When 2H-MoS$_{2}$:O (P63/mmc, [O] = 7.7×10²⁰ cm⁻³, 2.08% of S sites) (bulk layered crystal, periodic array of neutral dopants, at the undoped r2SCAN+rVV10 lattice, no spin-orbit coupling) is calculated with r2SCAN on r2SCAN+rVV10 geometries (remark: not checked against measurements), the shift of the valence band edge on doping (aligned at the host's cores) is 0.021 eV, the spectral weight kept by the valence band edge is 98 %, the share of the valence band edge on O is 1.0 %, the shift of the conduction band edge on doping (aligned at the host's cores) is 0.035 eV, the spectral weight kept by the conduction band edge is 87 % and the share of the conduction band edge on O is 0.4 %. We ran LAK on r2SCAN geometries on bulk CdTe (F-43m) in which 6.25% of the cadmium sites are occupied by copper (impurity density 9.0×10²⁰ cm⁻³) (periodic array of neutral dopants, at the undoped r2SCAN+rVV10 lattice, no spin-orbit coupling) (remark: not checked against measurements) and found that its shift of the valence band edge on doping (aligned at the host's cores) is 0.197 eV, its spectral weight kept by the valence band edge is 85 %, its share of the valence band edge on Cu is 17 %, its shift of the conduction band edge on doping (aligned at the host's cores) is 0.034 eV, its spectral weight kept by the conduction band edge is 100 % and its share of the conduction band edge on Cu is 2.0 %. When 4H-SiC (P63mc) with Mn on 6.25% of the Si sites (3.0×10²¹ cm⁻³) (periodic array of neutral dopants, site beside 4 C (quasi-cubic), at the undoped r2SCAN lattice, site symmetry 3m, no spin-orbit coupling) is calculated with DFT (r2SCAN) (remark: not checked against measurements; another form is close in energy, and other methods may prefer it), the shift of the valence band edge on doping (aligned at the host's cores) is -0.171 eV, the spectral weight kept by the valence band edge is 74 %, the share of the valence band edge on Mn is 1.5 % and the spin splitting of the valence band edge (minority minus majority) is 0.018 eV. When In2O3 (Ia-3) with S on 4.17% of the O sites (1.9×10²¹ cm⁻³) (periodic array of neutral dopants, at the undoped r2SCAN lattice, no spin-orbit coupling) is calculated with TASK on r2SCAN geometries (remark: not checked against measurements), the shift of the valence band edge on doping (aligned at the host's cores) is 0.018 eV, the spectral weight kept by the valence band edge is 94 %, the share of the valence band edge on S is 11 %, the shift of the conduction band edge on doping (aligned at the host's cores) is 0.168 eV, the spectral weight kept by the conduction band edge is 95 % and the share of the conduction band edge on S is 2.5 %.